## disodium hydrogen phosphate (P21/c), hole transport
r2SCAN+SOC results
remark: The holes are so heavy that they may hop rather than move in bands, which the calculation assumes
Seebeck coefficient α for a doping density of 1e+18/cm³ at 600 K: 841 uV/K
Seebeck coefficient α for a doping density of 1e+19/cm³ at 600 K: 643 uV/K
Seebeck coefficient α for a doping density of 1e+20/cm³ at 600 K: 444 uV/K
Seebeck coefficient α for a doping density of 1e+21/cm³ at 600 K: 245 uV/K

## scandium gallium fluoride (ScGaF6) (Fm-3m), conduction-band electrons
HSE06+SOC results
remark: The electrons are so heavy that they may hop rather than move in bands, which the calculation assumes
Seebeck coefficient α for a doping density of 1e+18/cm³ at 600 K: -958 uV/K
Seebeck coefficient α for a doping density of 1e+19/cm³ at 600 K: -761 uV/K
Seebeck coefficient α for a doping density of 1e+20/cm³ at 600 K: -563 uV/K
Seebeck coefficient α for a doping density of 1e+21/cm³ at 600 K: -366 uV/K

## potassium copper thorium sulfide (K2Cu2ThS4) (C2/m), hole transport
r2SCAN+SOC results
remark: The undoped crystal's own electrons and holes change the coefficient by 10 μV/K or more up to 10¹⁸ per cm³ at 900 K, and the second set's often at heavier doping and lower temperature too. Those values hang on the gap, and on giving electrons and holes the same relaxation time. r2SCAN usually makes a gap too narrow. HSE06 gives these bands a gap of 1.95 eV
Seebeck coefficient α for a doping density of 1e+18/cm³ at 600 K: 680 uV/K
Seebeck coefficient α for a doping density of 1e+19/cm³ at 600 K: 482 uV/K
Seebeck coefficient α for a doping density of 1e+20/cm³ at 600 K: 284 uV/K
Seebeck coefficient α for a doping density of 1e+21/cm³ at 600 K: 86 uV/K

## BaZnPF (P4/nmm), hole transport
r2SCAN+SOC results
remark: The undoped crystal's own electrons and holes change the coefficient by 10 μV/K or more up to 10¹⁸ per cm³ at 600 K and up to 10¹⁹ at 900 K, and the second set's often at heavier doping and lower temperature too. Those values hang on the gap, and on giving electrons and holes the same relaxation time. r2SCAN usually makes a gap too narrow. HSE06 gives these bands a gap of 1.19 eV
Seebeck coefficient α for a doping density of 1e+18/cm³ at 600 K: 643 uV/K
Seebeck coefficient α for a doping density of 1e+19/cm³ at 600 K: 468 uV/K
Seebeck coefficient α for a doping density of 1e+20/cm³ at 600 K: 271 uV/K
Seebeck coefficient α for a doping density of 1e+21/cm³ at 600 K: 81 uV/K

## Ca3Al3NbSi2O14 (P321), conduction-band electrons
HSE06+SOC results
Seebeck coefficient α for a doping density of 1e+18/cm³ at 600 K: -773 uV/K
Seebeck coefficient α for a doping density of 1e+19/cm³ at 600 K: -575 uV/K
Seebeck coefficient α for a doping density of 1e+20/cm³ at 600 K: -376 uV/K
Seebeck coefficient α for a doping density of 1e+21/cm³ at 600 K: -176 uV/K

## mercury cadmium zinc sulfide (Hg2CdZnS4) (I-42m), hole transport
r2SCAN+SOC results
remark: The undoped crystal's own electrons and holes change the coefficient by 10 μV/K or more up to 10¹⁸ per cm³ at 900 K, and the second set's often at heavier doping and lower temperature too. Those values hang on the gap, and on giving electrons and holes the same relaxation time. r2SCAN usually makes a gap too narrow. HSE06 gives these bands a gap of 1.38 eV
Seebeck coefficient α for a doping density of 1e+18/cm³ at 600 K: 662 uV/K
Seebeck coefficient α for a doping density of 1e+19/cm³ at 600 K: 467 uV/K
Seebeck coefficient α for a doping density of 1e+20/cm³ at 600 K: 276 uV/K
Seebeck coefficient α for a doping density of 1e+21/cm³ at 600 K: 117 uV/K

## calcium molybdenum oxide (Ca3MoO6) (R-3), conduction-band electrons
HSE06+SOC results
Seebeck coefficient α for a doping density of 1e+18/cm³ at 600 K: -752 uV/K
Seebeck coefficient α for a doping density of 1e+19/cm³ at 600 K: -554 uV/K
Seebeck coefficient α for a doping density of 1e+20/cm³ at 600 K: -356 uV/K
Seebeck coefficient α for a doping density of 1e+21/cm³ at 600 K: -161 uV/K

## BaLu2O4 (Fd-3m), electrons
r2SCAN+SOC results
Seebeck coefficient α for a doping density of 1e+18/cm³ at 600 K: -470 uV/K
Seebeck coefficient α for a doping density of 1e+19/cm³ at 600 K: -276 uV/K
Seebeck coefficient α for a doping density of 1e+20/cm³ at 600 K: -109 uV/K

## barium cadmium tantalate (P-3m1), hole transport
HSE06+SOC results
Seebeck coefficient α for a doping density of 1e+18/cm³ at 600 K: 821 uV/K
Seebeck coefficient α for a doping density of 1e+19/cm³ at 600 K: 623 uV/K
Seebeck coefficient α for a doping density of 1e+20/cm³ at 600 K: 426 uV/K
Seebeck coefficient α for a doping density of 1e+21/cm³ at 600 K: 233 uV/K

## barium aluminum hydride (BaAlH5) (Pna21), hole transport
r2SCAN+SOC results
Seebeck coefficient α for a doping density of 1e+18/cm³ at 600 K: 613 uV/K
Seebeck coefficient α for a doping density of 1e+19/cm³ at 600 K: 415 uV/K
Seebeck coefficient α for a doping density of 1e+20/cm³ at 600 K: 223 uV/K
Seebeck coefficient α for a doping density of 1e+21/cm³ at 600 K: 71 uV/K

## strontium yttrium gold telluride (SrYAuTe3) (P21/m), hole transport
HSE06+SOC results
Seebeck coefficient α for a doping density of 1e+18/cm³ at 600 K: 497 uV/K
Seebeck coefficient α for a doping density of 1e+19/cm³ at 600 K: 303 uV/K
Seebeck coefficient α for a doping density of 1e+20/cm³ at 600 K: 136 uV/K
Seebeck coefficient α for a doping density of 1e+21/cm³ at 600 K: 36 uV/K

## calcium bismuth gallium oxide (Ca2BiGaO6) (P21/c), hole transport
r2SCAN+SOC results
Seebeck coefficient α for a doping density of 1e+18/cm³ at 600 K: 822 uV/K
Seebeck coefficient α for a doping density of 1e+19/cm³ at 600 K: 624 uV/K
Seebeck coefficient α for a doping density of 1e+20/cm³ at 600 K: 426 uV/K
Seebeck coefficient α for a doping density of 1e+21/cm³ at 600 K: 234 uV/K